Calculated properties

- Ir4BeSi2 (P4/mmm): r2SCAN meta-GGA volume 13 A^3/atom